Computed values

Task: estimate the r²SCAN result for Ti2Pt3Ag (Pmmm).
Answer: ρ_calc 13.94 g/cm3, decomposition energy (negative if stable) 40 meV/atom, atomization energy per atom 5.69 eV atom⁻¹ and total DOS at the Fermi energy 0.60 per eV per atom

Task: estimate the r2SCAN+rVV10 result for La2ZnNiS5 (Pnma).
Answer: enthalpy of formation -1.68 eV atom⁻¹

Task: estimate the GGA-PBEsol result for Cr5CoGa3 (I4mm).
Answer: calculated energy gap 0.00 eV

Task: estimate the r²SCAN result for Ba3Mo2As4 (Cmcm).
Answer: magnetic moment per atom 0.00 Bohr magnetons per atom

Q: What does r²SCAN give for LiMnCrS3 (R3c)?
A: The calculated energy gap is 0.27 eV.

Q: What does r²SCAN give for a (132) slab of Ti5Fe6Ga (Cmmm) (spin polarisation off)?
A: The work function φ is 4.57 eV.

Task: estimate the r2SCAN+DMFT at 300 K with a fixed double counting result for Co4Ni4Pd (I4/mmm) (double counting: fixed, bands: r2scan, kelvin: 300).
Answer: percentage of magnetic-ion-derived states at the poorer edge of the DMFT gap E_g, reported as 0 if E_g is zero or set by a wide band 0.00 %

Task: estimate the r²SCAN result for a (112) slab of Fe2NiGa4 (I4/mmm).
Answer: work function φ 4.56 eV

Task: estimate the r2SCAN+U result for SrY2NiO5 (C2/c).
Answer: maximum local magnetic moment 1.62 Bohr magnetons, μ_0M 0.00 T and energy change from FM to the most stable non-FM ordering -39 meV per magnetic atom

Q: What does r²SCAN give for a (12-32) slab of Cs4CI3 (R-3m)?
A: The surface energy per unit area is 0.14 J/m2.

Task: estimate the r²SCAN result for Mg3Zn2O5 (Immm).
Answer: ρ_calc 4.97 g/cm3, decomposition energy (negative if stable) 37 meV/atom and atomization energy per atom 4.63 eV atom⁻¹

Q: What does r²SCAN give for Nb6Mn6BeGeSi2As2 (P3)?
A: The bulk modulus B is 155 GPa.